First-principles data

HSE06 gives the Mg_{Si}–Sn_{Si} pair in α-quartz SiO2 (P3_221) (remark: the host may rearrange around Mg_Si–Sn_Si(+2); the host may rearrange around Mg_Si–Sn_Si(0)) a transition level above valence band (+2/0) of 0.22 eV and a transition level below conduction band (+2/0) of 7.56 eV.

r2SCAN with HSE06 band edges gives Cl on O's site in BaAg2O2 (I41/amd) (remark: further charges may be stable) a transition level above valence band (+1/-1) of 2.37 eV and a transition level below conduction band (+1/-1) of 0.69 eV.